Calculations on Ti2Ni3Si4 (titanium nickel silicide) (space group P-3m1) with hybrid DFT (HSE06) yield a computed E_gap of 0.00 eV.